{"compound": "Sb2OF8", "space_group": "C2/m", "method": "r2SCAN+rVV10", "F 2p PDOS per atom integrated over occupied states": 5.5, "DOS-weighted average of E − E_VBM over occupied F 2p states [eV]": -3.16}